Computed values

At the r²SCAN+rVV10//rev-vdW-DF2 level, the reaction Ru(tmm)(CO)3* → Ru(CO)3* + tmm* on Al-terminated RuAl(100) (tmm: trimethylenemethane) (remark: the same calculation in rev-vdW-DF2 missed its lab check; DFT didn't follow the whole path) shows an activation barrier from the adsorbed reactant of 0.34 eV and an energy of the transition state relative to the gas-phase reactant of -1.19 eV.
According to r²SCAN+rVV10//rev-vdW-DF2, cyclo[C(CHCH2)CHCH(O)CHCHCH]* → cyclo[C(CCH2)CHCH(O)CHCHCH]* + H* on Mo(111) (remark: the same calculation in rev-vdW-DF2 missed its lab check) has an activation barrier from the adsorbed reactant of 0.84 eV.
According to optB88-vdW//rev-vdW-DF2, H abstraction from adsorbed cyclo[CH(SiH3)CHCHCHCH] giving adsorbed cyclo[CH(SiH2)CHCHCHCH] and adsorbed H on Si-terminated C54-TiSi2(111) (remark: the same calculation in rev-vdW-DF2 missed its lab check) has an activation barrier from the adsorbed reactant of 0.14 eV and an energy of the transition state relative to the gas-phase reactant of -0.51 eV.
According to optB88-vdW//rev-vdW-DF2, the reaction Ru(CH2CHCHCH2)(PhEt)* → Ru(PhEt)* + CH2CHCHCH2* on Ru(0001) precovered with 7.5 H per nm² (1.59 nm² cell, PhEt: ethylbenzene) (remark: the same calculation in rev-vdW-DF2 missed its lab check on clean surfaces' barriers; the barrier may be far too high, as the path may not begin at the reactant's lowest pose; DFT didn't follow the whole path) has an activation barrier from the adsorbed reactant of 1.04 eV, an energy of the transition state relative to the gas-phase reactant of -2.00 eV and an energy of the transition state less that on the clean surface, both relative to the gas of 0.66 eV.
At the rev-vdW-DF2 level, the reaction SiI3CH3* → SiI2CH3* + I* on Si-terminated PtSi(011) (axes b < a < c) (remark: this method missed its lab check) shows an activation barrier from the adsorbed reactant of 0.15 eV and an energy of the transition state relative to the gas-phase reactant of -0.54 eV.
At the rev-vdW-DF2 level, *SiFCH3 → *CH3 + *SiF on the Si-terminated (112) facet of tetragonal-phase MoSi2 (remark: this method missed its lab check) shows an activation barrier from the adsorbed reactant of 1.15 eV.
According to r²SCAN+rVV10//rev-vdW-DF2, the decomposition AlH(CH3)Br* → Al(CH3)Br* + H* over Al-terminated γ-TiAl(110) (remark: the same calculation in rev-vdW-DF2 missed its lab check; the slab's lower magnetic state isn't used) has an activation barrier from the adsorbed reactant of 0.05 eV and an energy of the transition state relative to the gas-phase reactant of -1.99 eV.
At the optB88-vdW//rev-vdW-DF2 level, H atom transfer from adsorbed CH3OH to the Al-terminated Al3Ti(110) surface, leaving CH2OH* (remark: the same calculation in rev-vdW-DF2 missed its lab check) shows an activation barrier from the adsorbed reactant of 1.73 eV and an energy of the transition state relative to the gas-phase reactant of 1.02 eV.
According to RPBE//rev-vdW-DF2, the reaction CH2OH* → CH2* + OH* on Hf/N-terminated HfN(100) (remark: the program warned about an electronic state) has an activation barrier from the adsorbed reactant of 0.44 eV.
According to RPBE//rev-vdW-DF2, the reaction Al(C2H5)3Cl* → Al(C2H5)2Cl* + C2H5* on Al-terminated Al3Ta(110) (remark: only an estimate, as no saddle converged) has an activation barrier from the adsorbed reactant of 0.42 eV.
At the r²SCAN+rVV10//rev-vdW-DF2 level, CHCHC(ads) → CCHC(ads) + H(ads) on Rh(111) at a CN precoverage of 2.0 nm⁻² (1.01 nm² surface supercell) (remark: the same calculation in rev-vdW-DF2 missed its lab check on clean surfaces' barriers; the slab's lower magnetic state isn't used) shows an activation barrier from the adsorbed reactant of 0.84 eV, a reverse activation barrier from the separately adsorbed products of 0.44 eV and an energy of the transition state less that on the clean surface, both relative to the gas of 0.10 eV.
At the r²SCAN+rVV10//rev-vdW-DF2 level, Co(CO)3(NO)(a) → Co(CO)3(a) + NO(a) on the cobalt (0001) surface (remark: the same calculation in rev-vdW-DF2 missed its lab check; a ligand is bound by another atom than usual; it probably has a faster way to split) shows an activation barrier from the adsorbed reactant of 0.19 eV.
According to RPBE//rev-vdW-DF2, dissociation of adsorbed CH3C into adsorbed CH2C and an adsorbed H atom on Si-terminated IrSi(011) (axes b < a < c) has an activation barrier from the adsorbed reactant of 0.99 eV.
According to optB88-vdW//rev-vdW-DF2, CH3CH* → CH3* + CH* on Si-terminated TaSi2(10-12) (remark: the same calculation in rev-vdW-DF2 missed its lab check) has an activation barrier from the adsorbed reactant of 1.70 eV.
According to RPBE//rev-vdW-DF2, the reaction Al(N(CH3)2)2Cl* → Al(N(CH3)2)Cl* + N(CH3)2* on Al-terminated θ-CuAl2(001) has an activation barrier from the adsorbed reactant of 0.47 eV and an energy of the transition state relative to the gas-phase reactant of -0.86 eV.
At the rev-vdW-DF2 level, the reaction NiI* → Ni* + I* on Ni/Si-terminated NiSi(111) (remark: this method missed its lab check) shows an activation barrier from the adsorbed reactant of 0.42 eV.